Simulation summary

We ran r2SCAN on NiAlO3 in P-1 and found that its density ρ is 5.03 g/cm³, its energy relative to competing phases is 76 meV per atom and its cohesive energy of the solid is 5.47 eV per atom.
We ran r2SCAN+rVV10 on PrCuIn in P-62m and found that its shear elastic modulus is 33 GPa and its modulus of elasticity in tension is 87 GPa.